Simulation summary

At the RPBE on rescaled r2SCAN geometries level, a freestanding 1.21-nm-thick (110)-oriented thin film of nickel monoaluminide (NiAl) in Pm-3m, No. 221 (6-atomic-layer slab, ordered H adsorption on the top side at a coverage of 8.6 × 10¹⁴ atoms/cm²) (remark: not checked against measurements) shows an energy of adsorption per hydrogen atom from 1/2 H2, negative when bound, neglecting zero-point vibrations of -0.16 eV.

According to RPBE on rescaled r2SCAN geometries, a freestanding 0.72-nm-thick (100)-oriented thin film of copper (Cu) in Fm-3m, No. 225 (4-atomic-layer slab, ordered H adsorption on the top side at a coverage of 7.8 × 10¹⁴ atoms/cm²) (remark: not checked against measurements) has an energy of adsorption per hydrogen atom from 1/2 H2, negative when bound, neglecting zero-point vibrations of 0.06 eV.

At the DFT (r2SCAN) level, a free-standing 0.77 nm thick (100) film of Ir in Fm-3m (4 atomic layers, with 6.7 H atoms/nm² adsorbed in an ordered layer on the top face) (remark: not checked against measurements) shows an energy of adsorption per hydrogen atom from 1/2 H2, negative when bound, neglecting zero-point vibrations of -0.81 eV.

According to PBEsol on rescaled r2SCAN geometries, a free-standing 1.24 nm thick (100) film of CoSi2 in Fm-3m (9 atomic layers, both faces Si-terminated, with 7.1 H atoms/nm² adsorbed in an ordered layer on the top face) (remark: not checked against measurements) has an energy of adsorption per hydrogen atom from 1/2 H2, negative when bound, neglecting zero-point vibrations of -0.62 eV.

According to RPBE on rescaled r2SCAN geometries, a free-standing 0.75 nm thick (101) film of CuAl2 in I4/mcm (12 atomic layers, both faces Al-terminated and cut 0.34 Å above the next Cu layer, with 4.3 H atoms/nm² adsorbed in an ordered layer on the top face) (remark: not checked against measurements) has an energy of adsorption per hydrogen atom from 1/2 H2, negative when bound, neglecting zero-point vibrations of -0.18 eV.

According to PBEsol on rescaled r2SCAN geometries, a freestanding 1.17-nm-thick (001)-oriented thin film of molybdenum disilicide (MoSi2) in I4/mmm, No. 139 (slab of 9 atomic layers cleaved to leave Si 1.29 Å above the underlying Mo plane on each face, upper face carrying an ordered array of 9.7 H adatoms per nm²) (remark: not checked against measurements) has an energy of adsorption per hydrogen atom from 1/2 H2, negative when bound, neglecting zero-point vibrations of -0.57 eV.